First-principles data

1. monoclinic Pb6Se3S2 (space group #12): DFT (PBEsol) shear modulus (VRH average) 16.89 GPa, Young's modulus (Voigt–Reuss–Hill average) 44.06 GPa, highest Gamma-point phonon wavenumber of the calculated cell 201.6 1/cm, formation energy referenced to the C2/m phases of Pb6S5 and Pb6Se5 7.155 meV/atom, νH 0.304, longitudinal acoustic velocity (polycrystalline average) 2.700 km s⁻¹
2. hexagonal YAgAs (space group #194): PET-OMAD-S (machine-learned potential) shear modulus (VRH average) 28.13 GPa, Young's modulus (Voigt–Reuss–Hill average) 75.89 GPa, νH 0.349, longitudinal acoustic velocity (polycrystalline average) 4.062 km s⁻¹, transverse acoustic velocity vT in polycrystalline form 1.956 km s⁻¹, elastic-constant Debye temperature TD 239.4 K